C12H13ClN2OS (space group P-1, no. 2) | r2SCAN+rVV10 | nearest neighbours (H–N) 1.03 Å | nearest neighbours (C–H) 1.08 Å | nearest neighbours (C–O) 1.22 Å | nearest neighbours (C–N) 1.32 Å | nearest neighbours (C–C) 1.39 Å | nearest neighbours (C–S) 1.68 Å
SrMg2Zn2Si2 (space group R-3m, no. 166) | DFT (r2SCAN) | nearest neighbours (Zn–Si) 2.53 Å | nearest neighbours (Mg–Zn) 2.76 Å | nearest neighbours (Sr–Si) 3.33 Å